DFT results

According to RPBE on r²SCAN geometries, the recoil ejection of H from the surface of aminated monoclinic HfO2(001), with 3.8 bridging NH2 and 3.8 bridging OH per nm² (kick along the outward normal to the H atom, which has 1 H-O bond to the surface and lies 1.39 Å below the highest atom, 1.06 nm² cell at 0 K) (remark: not checked against measurements) has an unrelaxed removal energy of neutral H (all atoms fixed) of 4.82 eV.